We ran PBE on a (1 0 0)-oriented NiBe3 surface [I4/mmm] (4.7 Å film) (remark: doubtful: it includes the strain energy of another functional's geometry) and found that its surface energy per unit area is 2.36 J/m². We ran PBE on a neutral Mg vacancy in B2 AuMg [Pm-3m] (32-atom cell, Au-rich) (remark: doubtful) and found that its formation enthalpy is 0.47 eV. We ran PBEsol on the (11-20) surface of CdZnS2 [R3m] (7.9 Å film) and found that its CBM depth below vacuum is 4.05 eV. We ran SevenNet-l3i5 (machine-learned potential) on GaIn3N2As2 [Pm] and found that its formation energy is 0.07 eV/atom. When V_O⁰ (site 1 of 5) in HfY2SiO7 [Cm] (33-atom cell) is calculated with BLYP, the computed largest gap near EF is 3.069 eV and the computed HOMO-LUMO energy gap ΔEHL is 1.703 eV. When a neutral W-on-Mo antisite (site 3 of 3) in WMo3S8 [Pmm2] (24-atom cell) is calculated with PBE0@PBE, the computed largest gap near EF is 1.958 eV and the computed HOMO-LUMO energy gap ΔEHL is 1.958 eV. When SnZnPb6Se3Te5 [Amm2] is calculated with PBEsol, the density is 7.970 g cm⁻³, the mean nearest-neighbour (NN) spacing is 2.991 Å, the unit-cell parameter a is 4.385 Å, the b is 8.780 Å, the c lattice constant is 24.92 Å and the avg. distance from Sn to its 6 NNs is 3.209 Å. We ran r²SCAN on V_O⁰ (site 5 of 6) in Ti3NbO8 [Pmm2] (24-atom cell, from the pure elements) and found that its formation enthalpy is 5.70 eV. When Sb substituting for Sn in SnGe7 [P3m1] (1 in 4) is calculated with PET-OMat-S (machine-learned potential), the substitutional energy is 0.17 eV. When GaIn2Sb3 [I-4m2] is calculated with PBE, the cell volume per atom is 34.3 Å³ per atom. When Hf4ZrTiN6 [C2/m] is calculated with PBE (remark: doubtful: it includes the strain energy of another functional's geometry), the ΔE_mix vs. Immm Hf2ZrN3 and Immm Hf2TiN3 is 3.769 meV atom⁻¹. When a (11-20)-oriented AuNaTe surface [P6_3/mmc] (7.1 Å film) is calculated with PBE, the surface energy per unit area is 0.20 J/m². We ran PET-OMat-S (machine-learned potential) on a (1 0 0)-oriented ordered CoGe0.5Si0.5 surface [P2_1] (13.5 Å film) and found that its surface energy per unit area is 1.39 J/m². We ran PBE on a (0 0 1)-oriented Ni2CoSi6 surface [Immm] (22.7 Å film) (remark: doubtful: it includes the strain energy of another functional's geometry) and found that its surface energy per unit area is 1.29 J/m². When Cd substituting for In in InAlN2 [Pmc21] (under +0.8% of biaxial strain in the (001) plane (on the ordered crystal's own axes), 1 in 8) is calculated with r²SCAN, the computed largest gap near EF is 1.332 eV and the computed HOMO-LUMO energy gap ΔEHL is 0.017 eV. In experiments on Al0.5In0.5N (alloy, wurtzite, P63mc), the optical gap is 2.56 eV (film, sputtered on sapphire, degenerate n-type 10^20-10^21 cm-3, Burstein-Moss shifted). When a sheet of AlSe [C2/m] (4 layers) is calculated with MACE-MPA-0+D3(BJ) (machine-learned potential), the energy of cleavage is 0.29 J/m².